Computed values

With GGA-PBEsol, we obtain for random vacancies on the Sc sublattice of Al3Sc (scandium trialuminide) (Pm-3m, cubic) (Sc-site fraction 48%, overall site fraction 12.0/100) a typical dNN(Sc–Sc) of 3.94 Å, a typical dNN(Sc→Al) of 2.81 Å and a typical dNN(Al–Al) of 2.75 Å. Calculations on randomly placed Al atoms on Sc sites in ScAl (Pm-3m) (6.1 per 100 lattice sites, or 12% of the Sc sites) with GGA-PBEsol (remark: many defects may have changed form on relaxing; a cell changed shape, which a film might not allow) yield a typical dNN(Sc–Sc) of 3.15 Å, a typical dNN(Sc→Al) of 2.85 Å and a typical dNN(Al–Al) of 2.82 Å.